At the HSE06-D3(BJ)//r²SCAN+rVV10 with a CCSD(T) cluster correction level, the etch step (*O)3SiCl + Cl2(g) → (*O)2SiCl2 + *OCl (Cl2 breaking the Si-O back bond) on low-cristobalite SiO₂(101) surface with 4.9 Cl per 100 Å² (in-plane cell area of 1.63 nm²) (remark: r2SCAN+rVV10 missed its lab check on barriers; a lower path may exist) shows an activation barrier (from the adsorbed state) of 3.65 eV, a transition-state energy (relative to the separated reactants) of 3.39 eV, a reverse barrier of 1.05 eV and an overall barrier (largest rise from any state to a later one) of 3.65 eV.

At the r²SCAN+rVV10 level, the reaction GeH3SiH3(g) + H* → SiH3* + GeH4(g) (exchange with a surface group; the molecule's Si atom gives one of its own H atoms to the leaving group, and takes the surface's) at a surface Ge atom on H-covered Ge(001)-2×1 (2.56 nm² cell) (remark: not checked against measurements; a higher saddle may lie on the way; a lower path may exist) shows an activation barrier (from the adsorbed state) of 2.48 eV, a transition-state energy (relative to the separated reactants) of 2.10 eV, a reverse barrier (from the adsorbed products) of 2.56 eV and an overall barrier (largest rise from any state to a later one, desorption included) of 2.48 eV.

According to rev-vdW-DF2//r²SCAN+rVV10, the ligand transfer F* + HCOOH → HCOO* + HF, which hands HCOO to a top Zr atom (originally bonded to 5 F and 3 O) on surface-fluorinated monoclinic ZrO₂(1̄11) (F coverage: 18.0 atoms/nm²) (cell area 1.33 nm²) (remark: r2SCAN+rVV10 missed its lab check on barriers; the starting site has a lower form; the surface is metastable, as it has a lower form) has an activation barrier (from the adsorbed state) of 0.83 eV, a transition-state energy (relative to the separated reactants) of -0.19 eV and a reverse barrier (from the adsorbed products) of 0.00 eV.

At the HSE06-D3(BJ)//r²SCAN+rVV10 level, the etch step (*C)2CH2 + H(g) → (*C)CH3 + *C• (H• breaking the C-C back bond; once the site has reacted with 1 H2) on H-terminated diamond(111) with one H per top C atom (cell area 0.88 nm²) (remark: this method missed its lab check on barriers; semilocal DFT tends to lower or remove radicals' barriers) shows an activation barrier (from the adsorbed state) of 1.07 eV, a transition-state energy (relative to the separated reactants) of 1.08 eV and an overall barrier (largest rise from any state to a later one) of 1.08 eV.

According to r²SCAN+rVV10, the etch step (*N)2(*NH)GaF → the surface without it + GaF(g) (GaF leaving; once the site has reacted with 1 HF) on unpassivated GaN(101̄0) surface (in-plane cell area of 0.99 nm²) (remark: not checked against measurements; a spin crossing wasn't calculated; it's only for a move to another site; the saddle may be that of another motion) has an activation barrier of 3.70 eV, a reverse barrier (from the adsorbed products) of 0.10 eV and an overall barrier (largest rise from any state to a later one, desorption included) of 6.49 eV.

At the HSE06-D3(BJ)//r²SCAN+rVV10 level, the ligand transfer F* + Hhfac → hfac* + HF, which hands hfac to a top Sn atom (originally bonded to 5 O and 1 F) on surface-fluorinated rutile-type SnO₂(110) with an areal F density of 9.3 nm⁻² (cell area 1.29 nm²) (remark: r2SCAN+rVV10 missed its lab check on barriers; a lower path may exist; sensitive to the slab's thickness) shows an activation barrier (from the adsorbed state) of 1.05 eV, a transition-state energy (relative to the separated reactants) of 0.52 eV and a reverse barrier (from the adsorbed products) of 0.35 eV.

At the ωB97M-V//r²SCAN+rVV10 level, the ligand transfer O* + CF4 → O-CF3* + F*, which hands F to a top Hf atom (originally bonded to 5 O) on uncovered amorphous HfO₂ surface (cell area 1.19 nm²) (remark: not checked against measurements; a lower path may exist; one patch of a glass that a learned potential made) shows an activation barrier (from the adsorbed state) of 1.87 eV, a transition-state energy (relative to the separated reactants) of 1.39 eV, a reverse barrier of 3.54 eV and an overall barrier (largest rise from any state to a later one) of 1.87 eV.

At the ωB97M-V//r²SCAN+rVV10 level, the reaction SiCl4(g) + H* → SiCl3* + HCl(g) (exchange with a surface group; the two bonds swap partners) at a surface Si atom on Si(001) surface with a 2×1 surface unit cell and H termination (surface supercell of 2.36 nm²) (remark: not checked against measurements) shows an activation barrier (from the adsorbed state) of 2.20 eV, a transition-state energy (relative to the separated reactants) of 1.81 eV, a reverse barrier (from the adsorbed products) of 1.57 eV and an overall barrier (largest rise from any state to a later one, desorption included) of 2.20 eV.